Computed values

With PBE+D3, we obtain for InAlO3 (R3c, no. 161) a CBM effective mass of 0.27 m₀.

Calculations on Li2N2S3O3 (C2, no. 5) with DFT (PBE) yield a CBM effective mass of 1.18 m₀.

With PBE+D3(BJ), we obtain for a 2D slab of Zn2PI (R3m, no. 160) (2 layers) a CBM effective mass of 0.19 m₀.

Calculations on PbGe2Si3C6 (P31m, no. 157) with DFT (PBEsol) yield a CBM effective mass of 0.40 m₀.

With revTPSS, we obtain for a 2D slab of ordered In0.5Al0.5Se a CBM effective mass of 0.60 m₀.

Calculations on ScInGa2O6 (Cm, no. 8) with DFT (PBE) yield a CBM effective mass of 0.30 m₀.

With DFT (PBEsol), we obtain for Ba2SeSO6 (Pm, no. 6) a CBM effective mass of 0.89 m₀.

With vdW-DF-cx, we obtain for HfSn2GeO8 (Immm, no. 71) a CBM effective mass of 0.22 m₀.

With rSCAN, we obtain for CsGeI3 (R3m, no. 160) a CBM effective mass of 0.26 m₀.

With rSCAN, we obtain for NaLiMg2V2O8 (Amm2) (remark: doubtful) a CBM effective mass of 4.34 m₀.

Calculations on a sheet of HfS3 (P21/m) (1 layer) with DFT (LDA) yield a CBM effective mass of 0.41 m₀.

Calculations on CaMg7Si4 (P-43m, no. 215) with DFT (PBE) yield a CBM effective mass of 0.22 m₀.

With DFT (PBEsol), we obtain for ScAlO3 (R3c, no. 161) (remark: doubtful) a CBM effective mass of 2.73 m₀.

Calculations on Al3As2PO12 (C2, no. 5) with DFT (PBE) yield a CBM effective mass of 0.65 m₀.

With DFT (LDA), we obtain for CsK3Ag2SbBi (Pm) a CBM effective mass of 0.19 m₀.

Calculations on Li2GeWO6 (R-3, no. 148) with DFT (PBE) yield a CBM effective mass of 0.84 m₀.